[r²SCAN-L] Au1 Cu4 Hf1 in F-43m, neutral Au vacancy, 24-atom supercell, referenced to the pure elements (remark: doubtful: it includes the strain energy of another functional's geometry): formation enthalpy = 2.45 eV
[DFT (PBEsol)] Al1 C2 Hf4 Se1 in P-6m2, neutral Al vacancy, 32-atom supercell, referenced to the pure elements: formation enthalpy = 2.95 eV
[BEEF-vdW] La3 Rh2 in R-3, neutral La vacancy (14-fold site), 30-site supercell, μ_Rh at the Rh-rich limit (remark: doubtful: it includes the strain energy of another functional's geometry): formation enthalpy = -0.15 eV
[DFT (PBEsol)] Fe2 Ge2 Th1 in I4/mmm, neutral Fe-on-Ge antisite, 25-atom supercell, referenced to the pure elements: formation enthalpy = 1.79 eV